With r2SCAN, we obtain for Fe$_{3}$Ge$_{2}$ [P$\bar{6}$m2] a log moment slope with log volume of 0.80 and a hydrostatic bulk modulus of 139 GPa.

With r2SCAN, we obtain for YMnSi2 [P21/m] a log moment slope with log volume of 1.53 and a hydrostatic bulk modulus of 98.3 GPa.

Calculations on InTa$_{4}$Te$_{4}$Se$_{4}$ [F$\bar{4}$3m] with r2SCAN+rVV10 yield a log moment slope with log volume of 0.78 and a hydrostatic bulk modulus of 62.9 GPa.

Calculations on MnIr$_{2}$Ga$_{8}$ [C2/m] with r2SCAN yield a log moment slope with log volume of 3.26 and a hydrostatic bulk modulus of 90.1 GPa.

With r2SCAN, we obtain for Sc$_{4}$CoZn$_{3}$ [P4/mmm] a log moment slope with log volume of 1.25 and a hydrostatic bulk modulus of 85.4 GPa.

With r2SCAN, we obtain for chromium(III) phosphide (CrP) [Pnma] a log moment slope with log volume of 1.25 and a hydrostatic bulk modulus of 84.8 GPa.

Calculations on CaNi$_{4}$Zn [P$\bar{6}$m2] with r2SCAN yield a log moment slope with log volume of 2.63 and a hydrostatic bulk modulus of 124 GPa.

Calculations on Sr$_{5}$InGa$_{2}$ [I4/mcm] with r2SCAN yield a log moment slope with log volume of -0.13 and a hydrostatic bulk modulus of 25.6 GPa.

With r2SCAN+U, we obtain for Sr$_{4}$ZnFe$_{3}$O$_{12}$ [Im$\bar{3}$m] a log moment slope with log volume of 0.57 and a hydrostatic bulk modulus of 146 GPa.

With r2SCAN, we obtain for TiV6Ga [Amm2] a log moment slope with log volume of 3.89 and a hydrostatic bulk modulus of 135 GPa.

Calculations on Pd$_{8}$Au [I4/mmm] with r2SCAN yield a log moment slope with log volume of 1.95 and a hydrostatic bulk modulus of 179 GPa.

With r2SCAN, we obtain for Co$_{5}$Ni [Cm] a log moment slope with log volume of 0.53 and a hydrostatic bulk modulus of 224 GPa.

With r2SCAN, we obtain for CoPdGa$_{2}$ [P4/mmm] a log moment slope with log volume of 1.41 and a hydrostatic bulk modulus of 167 GPa.

With r2SCAN, we obtain for Mg$_{2}$CoSn [P6$_{3}$/mmc] a log moment slope with log volume of 5.57 and a hydrostatic bulk modulus of 69.5 GPa.

Calculations on BaSr$_{11}$ [P4/mmm] with r2SCAN yield a log moment slope with log volume of -0.06 and a hydrostatic bulk modulus of 11.7 GPa.

With r2SCAN, we obtain for Fe$_{21}$Al$_{2}$B$_{6}$ [Fm$\bar{3}$m] a log moment slope with log volume of 0.86 and a hydrostatic bulk modulus of 181 GPa.